{"formula": "HfMoTiN3", "sg": "Imm2", "case": "+3% biaxial strain in the (001) plane", "xc": "DFT (LDA)", "density of states within about 0.2 eV of the Fermi level [states/eV per atom]": 0.467}
{"formula": "wurtzite InP", "sg": "P63mc", "case": "-1% uniaxial strain along [0001]", "xc": "Vashishta (force field)", "energy relative to the unstrained cell [meV/atom]": 0.804, "uniaxial stress, positive in tension [GPa]": -0.898}